{"compound": "amorphous Si₃N₄ film surface with NH₂ and NH site densities of 4.3 and 4.3 nm⁻², respectively", "system": "reaction Ru(tmm)(CO)3 → Ru(tmm)(CO)2* + CO (Ru(tmm)(CO)3 = tricarbonyl(trimethylenemethane)ruthenium) at a full inhibitor layer of butanoic acid (bound by nPrCOOH + NH2* → C4H7O2* + NH3; 4.3 per nm²), A = 1.16 nm², P = 10 Pa", "method": "transition-state theory on HSE06-D3(BJ)//r2SCAN+rVV10", "remark": "not checked against measurements; from a constrained structure, not a true saddle; its edge-sharing tetrahedra may be unusually reactive; one patch of a glass that a learned potential made; the final products' energy is unknown; the slab has a lower form; with estimated vibrations", "log10 of the net turnover frequency in s⁻¹ at 150 °C, neglecting competing reactions": -38.0, "log10 of the net turnover frequency in s⁻¹ at 250 °C, neglecting competing reactions": -30.8, "log10 of the net turnover frequency in s⁻¹ at 350 °C, neglecting competing reactions": -25.8}
{"compound": "amorphous SiO₂ with 4.1 OH/nm²", "system": "reaction [C4H9O3P]H* + Mo(NtBu)2(NMe2)2 → [C4H9O3P]Mo(NtBu)2(NMe2)* + HNMe2 (Mo(NtBu)2(NMe2)2 = bis(tert-butylimido)bis(dimethylamido)molybdenum) at a full inhibitor layer of butylphosphonic acid (bound by BuPO3H2 + OH* → PC4H10O3* + H2O; 3.4 per nm²), less one molecule per cell,, A = 1.45 nm², P = 10 Pa", "method": "transition-state theory on rev-vdW-DF2//r2SCAN+rVV10", "remark": "not checked against measurements; a chelated product may be lower; a lower path may exist; from a constrained structure, not a true saddle; one patch of a glass that a learned potential made; the slab has a lower form; the top may be a constrained point on the way into the layer; with estimated vibrations", "log10 of the net turnover frequency in s⁻¹ at 150 °C, neglecting competing reactions": -3.1, "log10 of the net turnover frequency in s⁻¹ at 250 °C, neglecting competing reactions": -4.0, "log10 of the net turnover frequency in s⁻¹ at 350 °C, neglecting competing reactions": -4.7}
{"compound": "bare copper(111)", "system": "reaction HfCp2Cl2 → Hf(C5H5)2Cl* + Cl* (HfCp2Cl2 = dichlorobis(cyclopentadienyl)hafnium) at a full inhibitor layer of butanethiol (bound by BuSH → C4H9S* + ½ H2; 6.1 per nm²), less one molecule per cell,, A = 1.48 nm², P = 10 Pa", "method": "transition-state theory on rev-vdW-DF2//r2SCAN+rVV10", "remark": "not checked against measurements; a product has no bond to the surface, and might desorb; a surface atom is drawn up, over an unknown barrier; an unconfirmed saddle; its electronic state is in doubt; the inhibitors move aside, over an unknown barrier; the product can fall back, so it assumes a further step that takes 1 s; with estimated vibrations", "log10 of the net turnover frequency in s⁻¹ at 150 °C, neglecting competing reactions": -27.2, "log10 of the net turnover frequency in s⁻¹ at 250 °C, neglecting competing reactions": -24.6, "log10 of the net turnover frequency in s⁻¹ at 350 °C, neglecting competing reactions": -22.8}
{"compound": "bare ruthenium(0001)", "system": "reaction RuO4 → RuO3* + O* at a full inhibitor layer of trimethylamine (bound by NMe3 → C3H8N* + ½ H2; 3.2 per nm²), A = 1.57 nm², P = 10 Pa", "method": "transition-state theory on r2SCAN+rVV10", "remark": "not checked against measurements; from a constrained structure, not a true saddle; with estimated vibrations", "log10 of the net turnover frequency in s⁻¹ at 150 °C, neglecting competing reactions": 4.3, "log10 of the net turnover frequency in s⁻¹ at 250 °C, neglecting competing reactions": 4.2, "log10 of the net turnover frequency in s⁻¹ at 350 °C, neglecting competing reactions": 4.2}
{"compound": "amorphous Al₂O₃ with 7.2 OH/nm²", "system": "reaction O-H* + HfCl4 → O-HfCl3* + HCl at a full inhibitor layer of butylphosphonic acid (bound by BuPO3H2 + OH* → PC4H10O3* + H2O; 5.4 per nm²), less one molecule per cell,, A = 1.11 nm², P = 10 Pa", "method": "transition-state theory on HSE06-D3(BJ)//r2SCAN+rVV10", "remark": "not checked against measurements; from a constrained structure, not a true saddle; one patch of a glass that a learned potential made; the products lie above the transition state; the reference layer relaxed to a lower form; the slab has a lower form; the top may be a constrained point on the way into the layer; with estimated vibrations", "log10 of the net turnover frequency in s⁻¹ at 150 °C, neglecting competing reactions": 0.6, "log10 of the net turnover frequency in s⁻¹ at 250 °C, neglecting competing reactions": 0.8, "log10 of the net turnover frequency in s⁻¹ at 350 °C, neglecting competing reactions": 0.9}
{"compound": "bare tungsten(110)", "system": "reaction HfCp(NMe2)3 → Hf(C5H5)(NMe2)2* + NMe2* (HfCp(NMe2)3 = (cyclopentadienyl)tris(dimethylamido)hafnium) at a full inhibitor layer of ethanol (bound by EtOH → C2H5O* + ½ H2; 6.7 per nm²), less one molecule per cell,, A = 1.48 nm², P = 10 Pa", "method": "transition-state theory on rev-vdW-DF2//r2SCAN+rVV10", "remark": "not checked against measurements; a higher saddle may lie on the way; a product has no bond to the surface, and might desorb; an unconfirmed saddle; its electronic state is in doubt; the product can fall back, so it assumes a further step that takes 1 s; the reference layer relaxed to a lower form; with estimated vibrations", "log10 of the net turnover frequency in s⁻¹ at 150 °C, neglecting competing reactions": -40.7, "log10 of the net turnover frequency in s⁻¹ at 250 °C, neglecting competing reactions": -34.4, "log10 of the net turnover frequency in s⁻¹ at 350 °C, neglecting competing reactions": -31.4}
{"compound": "TiN(100) (clean surface)", "system": "reaction [C4H7O]* + Ru(PhEt)(Et-chd) → [C4H7O]Ru(PhEt)* + Et-chd (Ru(PhEt)(Et-chd) = (1-ethyl-1,4-cyclohexadiene)(ethylbenzene)ruthenium) at a full inhibitor layer of butanal (bound by butanal → C4H7O* + ½ H2; 5.6 per nm²), A = 1.78 nm², P = 10 Pa", "method": "transition-state theory on r2SCAN+rVV10", "remark": "not checked against measurements; from a constrained structure, not a true saddle; its electronic state is in doubt; the final products' energy is unknown; with estimated vibrations", "log10 of the net turnover frequency in s⁻¹ at 150 °C, neglecting competing reactions": -55.1, "log10 of the net turnover frequency in s⁻¹ at 250 °C, neglecting competing reactions": -44.9, "log10 of the net turnover frequency in s⁻¹ at 350 °C, neglecting competing reactions": -37.9}
{"compound": "bare molybdenum(110)", "system": "reaction Mo(C6H6)2 → C12H11Mo* + H* (by C-H scission) at a full inhibitor layer of butanethiol (bound by BuSH → C4H9S* + ½ H2; 5.9 per nm²), A = 1.54 nm², P = 10 Pa", "method": "transition-state theory on r2SCAN+rVV10", "remark": "not checked against measurements; a structure isn't fully relaxed; from a constrained structure, not a true saddle; the final products' energy is unknown; the inhibitors move aside, over an unknown barrier; with estimated vibrations", "log10 of the net turnover frequency in s⁻¹ at 150 °C, neglecting competing reactions": -73.9, "log10 of the net turnover frequency in s⁻¹ at 250 °C, neglecting competing reactions": -59.9, "log10 of the net turnover frequency in s⁻¹ at 350 °C, neglecting competing reactions": -50.4}
{"compound": "amorphous HfO₂ with 6.7 OH/nm²", "system": "reaction O-H* + Ru(EtCp)(dmpd) → O-Ru(EtCp)* + Hdmpd (Ru(EtCp)(dmpd) = (2,4-dimethylpentadienyl)(ethylcyclopentadienyl)ruthenium), A = 1.19 nm², P = 10 Pa", "method": "transition-state theory on optB88-vdW//r2SCAN+rVV10", "remark": "r2SCAN+rVV10 missed its lab check on sticking probabilities; one patch of a glass that a learned potential made", "log10 of the net turnover frequency in s⁻¹ at 150 °C, neglecting competing reactions": -2.4, "log10 of the net turnover frequency in s⁻¹ at 250 °C, neglecting competing reactions": -0.3, "log10 of the net turnover frequency in s⁻¹ at 350 °C, neglecting competing reactions": -0.5, "log10 of the net turnover frequency in s⁻¹ at 450 °C, neglecting competing reactions": -0.7}